compound & space group & method & theoretical energy gap [eV] \\
\hline
CaBiFeO4 & Pc & r2SCAN+U & 1.1 \\